Q: What does MACE-MPA-0 (machine-learned potential) give for the vanadium ruthenium nickel silicide VRuNiSi$_3$ (Pmm2, No. 25)?
A: The incompressibility is 149 GPa.

Task: estimate the PET-MAD-S 1.6 (machine-learned potential) result for the Zr-Au-Al compound ZrAuAl (Pnma, No. 62).
Answer: incompressibility 131 GPa

Q: What does GGA-PBEsol give for the barium platinum nickel antimonide Ba$_2$PtNiSb$_2$ (P$\bar{6}$m2, No. 187)?
A: The incompressibility is 61 GPa.

Task: estimate the PET-OMat-S+D3(BJ) (machine-learned potential) result for In3Ga5Se5S3 (P3m1).
Answer: incompressibility 31 GPa